First-principles data

## gaseous TiCl(OEt), name: chloro(ethoxo)titanium
binary-encounter-Bethe (BEB) theory on Hartree-Fock orbitals with an ωB97M-V threshold results
remark: not checked against measurements; Hartree-Fock's electronic state may differ from DFT's
maximum of the total ionization cross section σ_ion(E) for electron collisions: 13.5 Å²
electron energy at which the ionization cross section peaks: 78 eV

## [Hf(C₃H₆NO₂)(OH)₃(H₂O)] species in an aqueous medium, distorted octahedral, singlet, ligand bound by 1 amine N and 1 carboxyl O; ligand, in any protonation state: L-alaninate
B3LYP-D4/C-PCM with no outer waters results
bond distance d(O–H) for the H with the most positive atomic charge: 0.971 Å
vibrational zero-point energy: 413.0 kJ/mol
coordination number of hafnium: 6

## perovskite compound SrHfO₃, (001) film at -1% biaxial strain, space group P21/m
r²SCAN+rVV10 results
remark: not checked against measurements
effective CN of Hf atoms: 6
maximum Hf displacement from the ideal position: 0.00 Å
maximum O displacement from the ideal position: 0.44 Å

## Au_2 cluster on low-cristobalite SiO₂(101) with 4.9 single silanol groups per square nanometre, unreacted with the surface
r²SCAN+rVV10 results
remark: this method missed its lab check; may include a change of the surface itself; the flat form isn't level
energy of the heaped or upright form less the flat-lying form: -0.16 eV